| compound | space group | case | theory | volume [Å³ per atom] |
|---|---|---|---|---|
| Hf2GaC | P63/mmc | - | SevenNet-0 (machine-learned potential) | 16.7 |
| Sr3Ca3Pt3Ag2Au | C2 | +1.2% biaxial strain in the (100) plane | N12 | 26.3 |
| AgAuY2 | Fm-3m | - | r²SCAN+SOC | 23.2 |
| CdSc2In | C2/m | - | GAM | 23.0 |